Computed values

Compound	Symmetry	Method	Lowest principal piezoelectric d coefficient (E ∥ polar axis) [pC/N]
zinc azide (Zn(N₃)₂)	C2, no. 5	r2SCAN	-20.0